First-principles data

La₂GaAl₂As (010) in Imm2, 8.7 Å thick / GGA-PBEsol / E_vac − EF: 3.24 eV
AlInGa2S6 in R3 / GW (G0W0@PBEsol) / computed bandgap energy: 1.96 eV
YGaAl₂N₄ (010) in C2/m, 7.7 Å thick / PET-OMat-S (machine-learned potential) / E_surf: 1.95 J/m^2
ZrAs in Fm-3m, neutral As vacancy, 32-atom cell, Zr-rich / GGA-PBE / formation enthalpy: 0.42 eV
hexagonal MoSi₂ (112̄0), 3.8 Å thick / GGA-PBE (remark: doubtful: it includes the strain energy of another functional's geometry) / E_surf: 2.11 J/m^2
FeNiSe2 in P-3m1, (11-20) surface, 5.4 Å film / r²SCAN (remark: doubtful) / density of states within about 0.2 eV of the Fermi energy: 1.072 states/eV per atom
face-centered cubic Ir, neutral interstitial nitrogen, 27-atom supercell, referenced to the pure elements / GGA-PBEsol / formation enthalpy: 3.43 eV
Nb₂CN (112̄0) in P3m1, 5.0 Å thick / GGA-PBE / E_surf: 1.31 J/m^2
Hg₃Zn₃Se₃TeS₂ in P31m / PET-OMAD-S (machine-learned potential) / atomic volume: 25.1 Å³/atom
ScNbS₂Se₂ in C2/m, 2D sheet, 1-layer-thick film / vdW-DF-C09 (remark: doubtful: it includes the strain energy of another functional's geometry) / ΔHf: -1.26 eV per atom
HfTi₂MoN₄ in P3m1, niobium substitutional on hafnium, 1/4 substitution / optB88-vdW / density of states within about 0.4 eV of the Fermi energy: 0.501 states/eV per atom
WTeO₆ in R3̄ / PET-OMAD-S (machine-learned potential) / atomic volume: 12.4 Å³/atom